Calculated properties

- amorphous SiO2 with 4.1 OH per nm², reaction O-H* + HfCl4 → O-HfCl3* + HCl at a full inhibitor layer of 1,3-dimethylimidazol-2-ylidene (bound by IMe + H* → C5H9N2*; 0.7 per nm²), 1.45 nm² cell, gas at 10 Pa: transition-state theory on rev-vdW-DF2//r2SCAN+rVV10 (remark: not checked against measurements; one patch of a glass that a learned potential made; the slab has a lower form; with estimated vibrations) log10 of the net rate per site in s⁻¹ at 150 °C, for this reaction in the absence of competing ones 3.8, log10 of the net rate per site in s⁻¹ at 250 °C, for this reaction in the absence of competing ones 4.1, log10 of the net rate per site in s⁻¹ at 350 °C, for this reaction in the absence of competing ones 4.1